Computed values

r2SCAN molecular dynamics gives the recoil ejection of Ge from the surface of adsorbate-free Si0.5Ge0.5(100) with p(2×2) dimer buckling (kick along the outward normal to the Ge atom, which has 1 Ge-Ge and 2 Ge-Si bonds to the surface and lies 0.01 Å below the highest atom, 1.22 nm² cell at 0 K, one trajectory after a recoil of 7.778 eV) a force pulling the Ge back (at 130.33 fs) of 0.95 eV/Å and a force pulling the Ge back (at 170.08 fs) of 0.51 eV/Å.